{"formula": "cubic SrY2O4", "sg": "Fd-3m, no. 227", "case": "no spin", "xc": "r2SCAN+rVV10", "formation energy [eV per atom]": -3.65}
{"formula": "baddeleyite-type NbON", "sg": "P21/c, no. 14", "xc": "r2SCAN", "hole mass in the heaviest direction [mₑ]": 5.51, "holes' distance to the next band at their edge [eV]": 0.30, "holes' least distance to the next band, among the states near their edge [eV]": 0.00, "distance from the holes' edge to the other spin's [eV]": 0.00}
{"formula": "rhombohedral Y3IrO6", "sg": "R-3, no. 148", "xc": "PBE0", "volume [Å³ per atom]": 13.7}
{"formula": "monoclinic ZrS3", "sg": "P21/m, no. 11", "xc": "G₀W₀@r2SCAN (with r2SCAN's spin-orbit coupling added)", "calculated least direct gap by G0W0 with spin-orbit coupling [eV]": 2.33, "calculated excess of the least direct gap over the band gap by G0W0 with spin-orbit coupling [eV]": 0.08}
{"formula": "orthorhombic Sc3MgAl", "sg": "Cmcm, no. 63", "xc": "PBEsol", "bulk modulus [GPa]": 65}
{"formula": "triclinic Zn7Rh(O2)8", "sg": "P-1, no. 2", "xc": "r2SCAN", "bulk modulus [GPa]": 164}
{"formula": "AgAlS2", "sg": "P3m1", "xc": "r2SCAN", "remark": "no self-trapped carrier was found", "hole self-trapping energy [eV]": 0.00}
{"formula": "HgCd4Se5", "sg": "P3m1", "xc": "r2SCAN+rVV10", "shear modulus [GPa]": 14, "Young's modulus [GPa]": 38}